Computed values

1. B1 SrS(1 1 0) slab, 10.6 Å thin film: HISS calculated smallest direct gap 3.243 eV [experimental value: bulk SrS (NaCl structure, Fm-3m): smallest direct gap = 4.83 eV (2 K, at X)]
2. Mg₃S₂Se (No. 9): DFT-HSE06 calculated smallest direct gap 4.068 eV
3. K2Pb2Ge2O7 (P-3), (10-10) surface, 10.0 Å film: DFT-HSE06 calculated smallest direct gap 3.680 eV
4. Li₂BaCaP₂(112̄0) slab (No. 164), 11.0 Å thin film: DFT-HSE06 calculated smallest direct gap 1.749 eV
5. β-TcCl₃, atomically thin sheet, 1-layer slab: HSE06+D3(BJ) (remark: doubtful) calculated smallest direct gap 1.155 eV
6. BeZn₃S₂Se₂(112̄0) slab (No. 160), 7.6 Å thin film: DFT-HSE06 calculated smallest direct gap 3.545 eV
7. Al2GeS (I-42d): DFT-HSE06 calculated smallest direct gap 2.161 eV, hole mass (harmonic mean over directions) 0.535 m_e
8. Zn₂SeTe (No. 8): DFT-HSE06 calculated smallest direct gap 1.969 eV [experimental value: ZnSe0.5Te0.5 (alloy, F-43m): band gap = 2.12 eV]
9. Ga2BAs3 (I-4m2), (100) surface, 9.4 Å film: HISS calculated smallest direct gap 1.452 eV
10. In₂Ga₂SSe₃ (No. 6): HSE06+D3 calculated smallest direct gap 1.590 eV
11. NaICl2 (P63/mmc), (10-10) surface, 11.4 Å film: DFT-r2SCAN calculated smallest direct gap 1.566 eV
12. WMoAl₂N₄(112̄0) slab (No. 156), 6.0 Å thin film: DFT-PBEsol calculated smallest direct gap 0.431 eV
13. CdZn₂O₃(1 0 0) slab (No. 119), 8.3 Å thin film: DFT-r2SCAN calculated smallest direct gap 0.997 eV
14. Ba₄P₂O (No. 64): DFT-r2SCAN calculated smallest direct gap 1.279 eV
15. GaAl₄P₂As₃(112̄0) slab (No. 160), 5.9 Å thin film: DFT-r2SCAN calculated smallest direct gap 0.680 eV
16. GaAl₃N₂P₂(0 1 0) slab (No. 8), 8.6 Å thin film: MS-PBEl calculated smallest direct gap 1.503 eV
17. GaAlBi2 (I-42d), (110) surface, 4.5 Å film: HSE12 calculated smallest direct gap 1.873 eV
18. RbKCdO2 (I4mm): HLE17 calculated smallest direct gap 2.339 eV
19. K₂OsO₂Cl₄(1 0 1) slab (No. 139), 16.3 Å thin film: DFT-HSE06 calculated smallest direct gap 3.347 eV
20. KHS(112̄0) slab (No. 160), 4.9 Å thin film: DFT-HSE06 calculated smallest direct gap 4.185 eV
21. Ag₂ClBr(1 1 0) slab (No. 122), 10.6 Å thin film: MS2 calculated smallest direct gap 1.771 eV
22. InSbO3 (R-3): HSE06+D3(BJ) calculated smallest direct gap 4.259 eV
23. Ga₆PAs₅(1 0 0) slab (No. 5), 6.0 Å thin film: DFT-HSE06 calculated smallest direct gap 0.910 eV
24. BaPtTe(112̄0) slab (No. 194), 4.6 Å thin film: MGGAC calculated smallest direct gap 0.513 eV
25. SnPtO₄ (No. 65): DFT-HSE06 calculated smallest direct gap 1.443 eV
26. Hf₂ZrSnS₈ (No. 12), atomically thin sheet, 3L: optB86b-vdW calculated smallest direct gap 1.205 eV
27. Mg₂Cd₃S₄Te(112̄0) slab (No. 160), 4.2 Å thin film: HISS calculated smallest direct gap 3.676 eV
28. Ca₂BiF (No. 14): HISS calculated smallest direct gap 1.752 eV, hole mass (harmonic mean over directions) 0.313 m_e
29. Sn₃PtS₈ (No. 10): HSE06+D3 calculated smallest direct gap 2.535 eV
30. SrScCuTe3 (Cmcm), (110) surface, 4.0 Å film: DFT-PBEsol calculated smallest direct gap 0.789 eV
31. BaSrSi (Pnma), (100) surface, 16.8 Å film: HISS+SOC calculated smallest direct gap 0.534 eV
32. B5P2AsSb2 (R3m), (11-20) surface, 6.9 Å film: DFT-HSE06 calculated smallest direct gap 1.283 eV